Q: What does LDA give for a V_{Hf}^{×} center in Cr4HfZr (F-43m) (24-atom supercell, referenced to the pure elements) (remark: doubtful: it includes the strain energy of another functional's geometry)?
A: The defect formation energy is 5.8 eV.

Task: estimate the LDA result for a Sb_{S} center (site 1 of 5) in Mo4S5Se3 (P3m1) (x_Sb = 20%).
Answer: calculated E_gap (HOMO-LUMO) 0.000 eV

Q: What does HSE06 give for Pb substituting for Al (site 1 of 5) in In2Al5As6Sb (Cm) (1 in 10)?
A: The calculated largest spacing between adjacent energy levels near the Fermi level is 0.598 eV and the calculated E_gap (HOMO-LUMO) is 0.000 eV.

Q: What does PBEsol give for C4NTi3Zr2 (Immm)?
A: The formation enthalpy is -1.1 eV atom⁻¹.

Task: estimate the SOGGA result for a V_{Cr}^{×} center in CrNb2 (I4/mmm) (27-atom simulation cell).
Answer: average DOS within approximately ±0.4 eV of the Fermi level 1.094 states/eV per atom

Q: What does r²SCAN give for a BaSiTe3(100) slab (P-1) (16.9 Å thin film)?
A: The surface energy is 0.1 J/m^2.

Task: estimate the HSE06 result for a CoGe3Ti4(101) slab (I4/mcm) (4.4 Å thin film) (remark: doubtful: it includes the strain energy of another functional's geometry).
Answer: surface energy 1.8 J/m^2

Q: What does r²SCAN+rVV10 give for Ba5LiNb4O15 (R-3m)?
A: The average DOS within approximately ±0.4 eV of the Fermi level is 0.149 states/eV per atom.